orthorhombic SnNiCuAu (Pmn2$_{1}$) | MACE-MPA-0 (machine-learned potential) | lowest Γ-point phonon frequency excluding acoustic modes (imaginary reported as negative) 59.54 cm⁻¹
α-MoSi$_{2}$ (I4/mmm) | SCAN | near-Fermi-level density of states (DOS, window half-width ≈ 0.2 eV) 0.067 states/eV per atom
monoclinic WCu$_{2}$S$_{2}$Se$_{2}$ (P2), +4.5% [010] uniaxial strain | B3LYP | calculated electronic band gap 2.18 eV
tetragonal Ni$_{3}$Pt$_{3}$FeMn (P-4m2) | PET-OMat-S (machine-learned potential) (remark: without LO-TO splitting) | top zone-centre optical mode 246 cm⁻¹
In4AlP5 (R3m), +1% uniaxial strain along [0001] | PBEsol | mean transverse normal strain -0.228 %
wolframite NbInO$_{4}$, strained +1.8% in shear between [001] and [010] | HSE06@PBE | calculated electronic band gap 4.93 eV
trigonal ScInN$_{2}$ (P3m1), ordered P3m1 structure with 12% unlike-atom pairs | LDA | mean atomic volume 14.0 Å³ per atom
ReV3S6Se2 (P3m1, trigonal), at the lattice parameters of Mo3ReS6Se2 | vdW-DF-cx | near-Fermi-level density of states (DOS, window half-width ≈ 0.4 eV) 0.655 states/eV per atom | spin polarisation in the vicinity of the Fermi level -5.22 % | max. atomic spin moment m$_{s}$ 0.692 μB
trigonal GaInSeTe (P3m1) | PBE+D3(BJ) | mean atomic volume 29.7 Å³ per atom
MgPbO2 (P4/nmm) | rev-vdW-DF2 | mean atomic volume 18.3 Å³ per atom
tetragonal CoMn (P4/mmm), (110)-plane biaxial strain: -3% | LDA (VWN) | density of states at the Fermi level 1.352 states/eV per atom | mean Fermi velocity ⟨v$_{F}$⟩ 3.135 10⁵ m/s | spin polarisation in the vicinity of the Fermi level 10.45 % | max. atomic spin moment m$_{s}$ 0.518 μB
GeSi5C5Sn (Pm), -1% biaxial strain in the (001) plane | r2SCAN | near-Fermi-level density of states (DOS, window half-width ≈ 0.4 eV) 0.106 states/eV per atom
WMoTe4 (P-6m2), +3% biaxial strain in the (0001) plane | rev-vdW-DF2 | lattice parameter a 3.641 angstrom | lattice parameter c 13.88 angstrom | ρ 8.234 g/cm³ | nearest-neighbor distance averaged over all atoms 2.755 angstrom | shortest Mo–neighbor distance in the first coordination shell 2.753 angstrom | longest Mo–X distance (X = first-shell neighbor) 2.753 angstrom
trigonal Ga$_{2}$In$_{2}$Se$_{3}$Te (P3m1), (0001)-plane biaxial strain: -0.8% | r2SCAN+D3(BJ) | mean atomic volume 28.2 Å³ per atom
monoclinic Ti$_{5}$HfC$_{3}$N$_{3}$ (Pm), strained +4.5% in shear between [001] and [010] | PET-OMat-S (machine-learned potential) | elastic strain energy 11.59 meV atom⁻¹ | σ$_{shear}$ 8.051 GPa
orthorhombic VTi$_{3}$Si$_{8}$ (Amm2) | BLYP | mean atomic volume 15.1 Å³ per atom
orthorhombic ZnPbSSe (Amm2) | r2SCAN+rVV10 | near-Fermi-level density of states (DOS, window half-width ≈ 0.2 eV) 0.208 states/eV per atom | mean Fermi velocity ⟨v$_{F}$⟩ 3.312 10⁵ m/s
tetragonal Pb$_{5}$STe$_{4}$ (I4/mmm), (001)-plane biaxial strain: -0.75% | PET-OMat-S (machine-learned potential) | elastic strain energy 1.268 meV atom⁻¹ | average in-plane normal stress (+ tensile, − compressive) -0.814 GPa
tetragonal AlGa$_{2}$N$_{3}$ (I-4m2), strained +4.5% in shear between [100] and [001] | PBEsol | static dielectric constant κ 9.7
smithsonite (ZnCO3) (R-3c), -1.5% biaxial strain in the (10-10) plane | PBEsol | hole eff. mass (directional harmonic avg.) 1.596 m_e | elastic strain energy 3.611 meV atom⁻¹ | average in-plane normal stress (+ tensile, − compressive) -3.515 GPa
monoclinic PtPdRb$_{4}$C$_{4}$ (C2/m), strained +3% in shear between [010] and [100] | PBEsol | elastic strain energy 0.684 meV atom⁻¹ | σ$_{shear}$ 0.296 GPa
hexagonal TiSiC$_{2}$ (P6$_{3}$mc), pressurized to 8 GPa | CHGNet 0.3.0 (machine-learned potential) | mean atomic volume 11.0 Å³ per atom
monoclinic Sn$_{3}$PbO$_{4}$ (Cm) | rev-vdW-DF2 | mean atomic volume 18.2 Å³ per atom
ZrTi3O8 (P-4m2), -3.6% biaxial strain in the (110) plane | r2SCAN (remark: doubtful) | hole eff. mass (directional harmonic avg.) 1.807 m_e
monoclinic MnCdTe$_{2}$ (Cm) | vdW-DF2 | max. atomic spin moment m$_{s}$ 4.428 μB
orthorhombic Sn$_{2}$CaSrO$_{6}$ (Imm2) | LDA | lowest Γ-point phonon frequency excluding acoustic modes (imaginary reported as negative) -58.06 cm⁻¹ | mean electronic dielectric constant ε$_{∞}$ 4.275 | direction-averaged n(0) 2.068
trigonal GeSSe (P3m1) | r2SCAN+rVV10 (remark: without LO-TO splitting) | top zone-centre optical mode 369 cm⁻¹
InAl2P3 (P3m1), +3.6% shear strain between [0001] and [1-100] | GW (G0W0 from LDA) | calculated electronic band gap 1.76 eV
trigonal Be$_{2}$MgAs$_{2}$ (P-3m1) | PET-OMat-S (machine-learned potential) (remark: without LO-TO splitting) | top zone-centre optical mode 450 cm⁻¹
monoclinic NiCoGeSi (Pm) | PBEsol | mean atomic volume 12.3 Å³ per atom
Cu4BN2Cl (P4/mmm) | vdW-DF-cx | lowest Γ-point phonon frequency excluding acoustic modes (imaginary reported as negative) 22.34 cm⁻¹
tetragonal SnPbBa$_{2}$F$_{8}$ (P4mm) | PBE+D3(BJ) | hole eff. mass (directional harmonic avg.) 1.944 m_e